Simulation summary

PbPtYLi (No. 216) by HSE06 => computed band gap 0.68 eV
Al<sub>6</sub>PtGe<sub>2</sub> (No. 189) by OFR2 => volume 16.7 Å³ per atom
W<sub>8</sub>MoTa (No. 2) by HSE06 (remark: without LO-TO splitting) => highest zone-center phonon 262 cm⁻¹
Ga<sub>3</sub>InAs<sub>2</sub>Sb<sub>2</sub> (No. 38), at 6 GPa by r2SCAN => lowest optical phonon at the zone centre (negative if imaginary) 32.14 cm⁻¹